Calculated properties

Compound	Symmetry	Case	Theory	Remark	Result
H1 S2 Sb1	P-1, no. 2	neutral H vacancy defect (Vac<sub>H</sub>), supercell size: 32 atoms	r²SCAN+rVV10	-	net spin magnetic moment per cell 1 μB; max. atomic spin moment m<sub>s</sub> 0.159 μB
chalcopyrite AgInSe<sub>2</sub>	-	vanadium replacing In, site fraction 1/8	r²SCAN+D3(BJ)	-	net spin magnetic moment per cell 2 μB; max. atomic spin moment m<sub>s</sub> 1.878 μB
baryte-type CsMnO<sub>4</sub>	-	Fe replacing Mn (Fe<sub>Mn</sub>), site fraction 1/4	vdW-DF2	-	net spin magnetic moment per cell 1 μB; max. atomic spin moment m<sub>s</sub> 0.581 μB
BaZnP2O7	P-1	Ga substituting for Zn, 1 in 4	WC	-	net spin magnetic moment per cell 1 μB; max. atomic spin moment m<sub>s</sub> 0.513 μB
Na2 O2 Sr1	P-3m1, no. 164	La replacing Sr (La<sub>Sr</sub>), site fraction 1/6	hybrid DFT (HSE06)	doubtful	net spin magnetic moment per cell 0.500 μB; max. atomic spin moment m<sub>s</sub> 0.013 μB
Mn2 O6 Pb1	P-31m, no. 162	vanadium replacing Mn, site fraction 1/6	hybrid DFT (HSE06)	not the ground state	net spin magnetic moment per cell 14.2 μB; max. atomic spin moment m<sub>s</sub> 2.852 μB
Ba1 Cu3 O4	Cmmm, no. 65	Bi replacing Cu (Bi<sub>Cu</sub>) (site 2 of 2), site fraction 1/12	r²SCAN+D4	doubtful: the moment doesn't fit the electron count, so bands are partly filled on this k-mesh	net spin magnetic moment per cell 3.632 μB; max. atomic spin moment m<sub>s</sub> 0.557 μB
monoclinic AlNbO<sub>4</sub>	-	Hf replacing Al (Hf<sub>Al</sub>), dopant: Hf, 25%	r²SCAN+rVV10	-	net spin magnetic moment per cell 1 μB
Br2 Cl2 Mn1	P-1, no. 2	neutral H interstitial (H<sub>i</sub>), supercell size: 30 atoms	rVV10	-	net spin magnetic moment per cell 19 μB; max. atomic spin moment m<sub>s</sub> 3.529 μB
K1 Na2 O4 V1	I-42m, no. 121	Hg replacing Na (Hg<sub>Na</sub>), site fraction 1/8	DFT (r2SCAN)	-	net spin magnetic moment per cell 1 μB; max. atomic spin moment m<sub>s</sub> 0.256 μB
tetragonal SrHfO<sub>3</sub>	I4/mcm, no. 140	Na replacing Hf (Na<sub>Hf</sub>), dopant: Na, 25%	DFT (PBEsol)	doubtful: this method may have relaxed the cell to another structure than the given one	net spin magnetic moment per cell 0.245 μB; max. atomic spin moment m<sub>s</sub> 0.036 μB
BaB2HfO6	R-3	Bi substituting for Hf, 1 in 4	DFT (r2SCAN)	-	net spin magnetic moment per cell 0.999 μB; max. atomic spin moment m<sub>s</sub> 0.188 μB
Ag3 As2 K3	R-3m, no. 166	Ge replacing As (Ge<sub>As</sub>), site fraction 1/8	DFT (PBEsol)	-	net spin magnetic moment per cell 0.997 μB; max. atomic spin moment m<sub>s</sub> 0.188 μB
ordered Mg<sub>0.4</sub>Cd<sub>0.6</sub>S<sub>0.4</sub>Se<sub>0.6</sub>	Cm, no. 8	Cu replacing Mg (Cu<sub>Mg</sub>) (next to 1 S and 3 Se), site fraction 1/6	BEEF-vdW	doubtful: the moment doesn't fit the electron count, so bands are partly filled on this k-mesh	net spin magnetic moment per cell 0.666 μB; max. atomic spin moment m<sub>s</sub> 0.224 μB
K3BAs2	C2/c	Te substituting for As, 1 in 8	DFT-LDA	-	net spin magnetic moment per cell 0.941 μB; max. atomic spin moment m<sub>s</sub> 0.467 μB
Cd2HgS2Te	I-4m2	P substituting for Te, 1 in 5	MS1	doubtful	net spin magnetic moment per cell 0.499 μB; max. atomic spin moment m<sub>s</sub> 0.087 μB